| Compound | Symmetry | Theory | avg. Im ε_inter for λ from 800 to 2500 nm |
|---|---|---|---|
| rhombohedral CrAl5 | #167 | r²SCAN | 48 |
| Ta4InC2As | P-6m2 | r²SCAN | 29 |